Calculated properties

DFT-PBEsol gives the Ba-La-Au compound Ba$_6$La$_2$Au$_3$ (R$\bar{3}$m) a volumetric mass density of 5.67 g/cm^3 and a DOS at the Fermi level of 1.33 per eV per atom.